wurtzite GaN (P63mc), Sr on Ga's site by r²SCAN => Bader charge of the Sr atom in charge state +1 1.47 e, Bader charge of the Sr atom in charge state -1 1.41 e
B4 ZnO, strontium substitutional on zinc by r²SCAN => Bader charge of the Sr atom in charge state 0 1.53 e
alpha-GeTe, strontium substitutional on germanium by r²SCAN+rVV10 => Bader charge of the Sr atom in charge state 0 1.41 e
rhombohedral BaTiO3 (R3m), Sr on Ti's site by r²SCAN => Bader charge of the Sr atom in charge state -2 1.53 e